Simulation summary

Ba₅Mg₄Ag [P4/mmm, No. 123]
functional: r2SCAN
calculated band-gap energy: 0.00 eV